Calculated properties

Within r²SCAN, BaCoGa6 (P4/mmm) is found to have an atomic volume of 19.4 A^3/atom. NaCs2BAs2 (C2/m) was studied in r2SCAN+rVV10, where its atomic volume equals 33.4 A^3/atom. Sb3O7F (Cmmm) was studied in r2SCAN shifted to the HSE06 gap, where its long-wavelength limit of the optical refractive index n∞ equals 1.97, its high-frequency relative permittivity equals 3.90, its index of refraction n for 589 nm light equals 2.08, its static electronic birefringence equals 0.044, its birefringence Δn at 589 nm equals 0.093 and its E_onset (direct absorption, α = 1/μm) equals 1.85 eV. Within r2SCAN+rVV10, Sn4As2P (I-42m) is found to have an unscreened plasma energy of the conduction electrons of 3.37 eV, a minimum Drude plasma frequency over polarization directions of 3.22 eV, a lowest volume plasmon energy Ep of 15.01 eV, a percentage of solar radiation absorbed by an opaque slab of 51 %, a daylight transmission at 10 nm thickness of 26 % and a spectral width of the indefinite-permittivity range of 0.00 eV. Al2Mg3 (P4132) was studied in r²SCAN, where its C11 equals 84.9 GPa, its C12 equals 41.2 GPa and its C44 equals 30.7 GPa. Within r2SCAN+rVV10, IrHF6 (C2/m) is found to have a density of states effective mass for electrons of 13 m_0, a conduction-band effective DOS at room temperature of 1.2e+21 per cm³, a gap to the next-higher conduction band in the same spin channel of 0.50 eV, an effective hole mass of 36 m_0, a density of states effective mass of holes of 20 m_0 and an effective density of states at the valence band edge at room temperature of 2.2e+21 per cm³. Within r²SCAN, Sn4PtCo (R-3m) is found to have a ρλ along the worst axis of 19.8 ×10⁻¹⁶ Ω m². PdNa2IBr6 (P1) was studied in r2SCAN+rVV10, where its magnitude of the spin contribution to the palladium magnetic moment in the presence of SOC equals 0.50 μ_B. Within r²SCAN, PtPbLi4O6 (C2) is found to have a density of states effective mass for electrons of 0.78 m_0, a conduction-band effective DOS at room temperature of 1.7e+19 per cm³, an energy separation to the next conduction band of 1.19 eV, an effective hole mass of 3.0 m_0, a density of states effective mass of holes of 6.8 m_0 and an effective density of states at the valence band edge at room temperature of 4.4e+20 per cm³. Within r²SCAN, Sc6SbO12 (R-3) is found to have a net spin magnetic moment including spin–orbit interaction of 1.00 μB per formula unit. Within r²SCAN, Ga2AgSr2 (Amm2) is found to have an Im ε_inter at ħω = 3 eV of 10 and an Im ε_inter at ħω = 5 eV of 4.0. Within r²SCAN, Mg2SrBa8 (C2/m) is found to have a μ_0M_s of 0.021 T and a P(EF) of 21 %.